When a Ti atom (in C4H14N3Ti; bonded to 3 N, and to N of the surface) of the adsorbed product of the step N-Ti(NMe2)3* + NH3 → N-Ti(NH2)(NMe2)2* + HNMe2 (earlier: Ti(NMe2)4 binds at N-H and loses NMe2 as HNMe2) on β-Si$_{3}$N$_{4}$(0001) slab terminated by 6.0 NH$_{2}$ and 6.0 NH per square nanometer of surface (0.67 nm⁻² coverage) is calculated with r2SCAN ΔSCF on r2SCAN+rVV10 geometries (remark: not checked against measurements; the product may have lower forms; less sure for a transition metal in a compound), the initial-state part of the Ti 2p3/2 shift (relative to Ti bonded to 4 N in gaseous Ti(NMe2)4) is 0.16 eV.
We ran r2SCAN ΔSCF on r2SCAN+rVV10 geometries on a Ti atom (bonded to 4 F, and to 3 O of the surface) of intact adsorbed TiF4 on amorphous Al$_{2}$O$_{3}$ with a surface OH density of 7.2 nm⁻² (0.90 nm⁻² coverage) (remark: not checked against measurements; one small patch, and a learned potential made the glass; the surface is metastable, as it has a lower form; partly dissociated, with a bond stretched by over 18%; a bond of the surface opens; less sure for a transition metal in a compound) and found that its Ti 2p3/2 XPS shift due to initial-state effects, relative to Ti with 4 bonded F neighbors in TiF$_{4}$ vapor is -1.10 eV.